Simulation summary

a 180° domain wall on the (100) plane of Pca2_1 HfO2 (with the tetragonal pattern kept and the polar layers in register) was studied in r2SCAN meta-GGA (remark: not checked against measurements), where its domain wall formation energy (DWE) equals 247.8 mJ/m², its rigid-wall hopping barrier for one step, O staying in its cation tetrahedron equals 116.1 mJ/m² and its polarization change across the domain wall, O staying in its cation tetrahedron equals 104.2 μC/cm².